Computed values

Calculations on Na2UO4 (Pbam) with r²SCAN yield a compression modulus of 65 GPa.
With r²SCAN, we obtain for orthorhombic Mn2NiSi6 (Cmmm, No. 65) a compression modulus of 149 GPa.
Calculations on tetragonal KZnBi2 (I4/mmm, No. 139) with r2SCAN+rVV10 yield a compression modulus of 26 GPa.
With PBE, we obtain for tetragonal Ta2CoB2 (P4/mbm, No. 127) (treated as non-magnetic) a compression modulus of 280 GPa.
Calculations on La2Eu2C2Cl5 (Immm) with r2SCAN+rVV10 yield a compression modulus of 47 GPa.
Calculations on NaBa4TlBi4 (I222) with r2SCAN+rVV10 yield a compression modulus of 29 GPa.
With r2SCAN+rVV10, we obtain for orthorhombic GdPtZn2Ga2 (Cmcm, No. 63) a compression modulus of 99 GPa.
With r²SCAN, we obtain for tetragonal Co2Be3Si (I4/mmm, No. 139) a compression modulus of 192 GPa.